Computed values

* amorphous InGaZnO4 quenched at 270 K/ps, Zn atom (bonded to 4 O; 3.91 Å from the defect) at interstitial H (charge -1; as a hydroxyl; nearest metals Ga at 2.3 Å, Ga at 2.3 Å, Zn at 2.4 Å, Zn at 2.5 Å and In at 3.2 Å): r2SCAN meta-GGA (remark: such values missed their lab check; a learned potential made the glass; metals trap two of the electrons, and in HSE06 such forms are almost never as stable as charge +1; includes a lasting rearrangement of the glass) quadrupole coupling C_Q of ⁶⁷Zn -30.1 MHz, field-gradient asymmetry η 0.24